Simulation summary

Compound & Space group & Case & Functional & Remark & Surface energy [J/m²] \\
\hline
NbRu$_{3}$Ni$_{2}$Al$_{4}$ (010) surface & Amm2, no. 38 & film 4.2 angstroms in thickness & HISS & doubtful: it includes the strain energy of another functional's geometry & 2.47 \\
RaAgPoF (101) surface & P4/nmm, no. 129 & film 8.4 angstroms in thickness & PET-MAD-S 1.6 (machine-learned potential) & - & 0.50 \\
ZrInSn & Cmcm & (001) surface, 4.2 Å film & LDA & doubtful: it includes the strain energy of another functional's geometry & 1.23 \\
Na3ScF6 & P21/c & (001) surface, 12.2 Å film & HISS & doubtful: it includes the strain energy of another functional's geometry & 0.41 \\
V$_{10}$Mn (001) surface & C2/m, no. 12 & film 4.9 angstroms in thickness & r²SCAN & doubtful & 2.59 \\
MgCd$_{2}$HgTe$_{4}$ (11-20) surface & R3m, no. 160 & film 9.2 angstroms in thickness & GGA-PBEsol & - & 0.26 \\
Y$_{6}$In$_{2}$C (111) surface & Fm-3m, no. 225 & film 11.2 angstroms in thickness & optB88-vdW & doubtful: it includes the strain energy of another functional's geometry & 1.09 \\
Y6Al2N & Fm-3m & (111) surface, 5.5 Å film & GGA-PBEsol & - & 1.15 \\
Au$_{8}$Sn (110) surface & I4/mmm, no. 139 & film 12.5 angstroms in thickness & PET-OMAD-S (machine-learned potential) & - & 1.17 \\
Ba$_{2}$CaBiO$_{6}$ (11-20) surface & R-3, no. 148 & film 9.2 angstroms in thickness & HISS & doubtful: it includes the strain energy of another functional's geometry & 0.80 \\
BaAg$_{2}$HfSe$_{4}$ (010) surface & I222, no. 23 & film 11.4 angstroms in thickness & r²SCAN & - & 0.21 \\
C40 chromium disilicide (0001) surface & P6$_{2}$22, no. 180 & film 12.6 angstroms in thickness & GGA-PBEsol & - & 2.17 \\
Hf$_{2}$Pd$_{3}$In (10-10) surface & P-3m1, no. 164 & film 8.0 angstroms in thickness & r²SCAN & - & 1.60 \\
FePt2 & I41/amd & (001) surface, 17.2 Å film & HISS & doubtful: it includes the strain energy of another functional's geometry & 2.07 \\
ScNiSn & P-62m & (10-10) surface, 6.2 Å film & r²SCAN & - & 1.58 \\
Ba$_{4}$CaZn (101) surface & P4/mmm, no. 123 & film 8.0 angstroms in thickness & PET-OMat-S (machine-learned potential) & - & 0.28 \\
NiAg$_{2}$Cu$_{4}$ (11-20) surface & R3m, no. 160 & film 4.0 angstroms in thickness & HSE06 & doubtful: it includes the strain energy of another functional's geometry & 1.01 \\
Nb$_{10}$Mo (001) surface & C2/m, no. 12 & film 18.5 angstroms in thickness & HSE06 & doubtful: it includes the strain energy of another functional's geometry & 2.55 \\
L10 TaIr (110) surface & - & film 10.1 angstroms in thickness & GGA-PBEsol & - & 3.29 \\
Hf$_{4}$TiN$_{5}$ (110) surface & I4/m, no. 87 & film 14.9 angstroms in thickness & r2SCAN+D3(BJ) & - & 2.86 \\
Sc$_{3}$RuPt$_{2}$ (110) surface & P4/mmm, no. 123 & film 7.0 angstroms in thickness & HSEsol & doubtful: it includes the strain energy of another functional's geometry & 1.86 \\
Sc5ZrIn4 & P4/mmm & (110) surface, 7.0 Å film & vdW-DF3-opt1 & doubtful: it includes the strain energy of another functional's geometry & 1.27 \\
HfSeTe (001) surface & F-43m, no. 216 & film 10.9 angstroms in thickness & r²SCAN & - & 0.41 \\
In$_{2}$Al$_{2}$PAs$_{3}$ (11-20) surface & P3m1, no. 156 & film 10.3 angstroms in thickness & GGA-PBEsol & - & 0.54 \\
LaZrPd$_{2}$ (110) surface & P4/mmm, no. 123 & film 7.1 angstroms in thickness & HSE06 & doubtful: it includes the strain energy of another functional's geometry & 0.97 \\
Sc$_{4}$ZrN$_{4}$ (100) surface & I4/m, no. 87 & film 10.7 angstroms in thickness & HISS & doubtful: it includes the strain energy of another functional's geometry & 2.07 \\
Sc$_{2}$Cu$_{2}$Sn (110) surface & Cmmm, no. 65 & film 15.8 angstroms in thickness & HSE06 & doubtful: it includes the strain energy of another functional's geometry & 1.49 \\
Sn2Te5 & C2/m & (100) surface, 11.7 Å film & GGA-PBEsol & - & 0.13 \\
Pt$_{3}$Cu$_{2}$ (10-10) surface & P-3m1, no. 164 & film 7.0 angstroms in thickness & HSE06 & doubtful: it includes the strain energy of another functional's geometry & 2.12 \\
CoTiRhSe$_{4}$ (010) surface & Cm, no. 8 & film 5.2 angstroms in thickness & GGA-PBEsol & - & 0.81 \\
MgHgS2 & Pna21 & (010) surface, 4.1 Å film & HSE06 & - & 0.30 \\
Sc$_{4}$SiPS$_{2}$ (100) surface & I-4m2, no. 119 & film 7.9 angstroms in thickness & GGA-PBEsol & - & 0.84 \\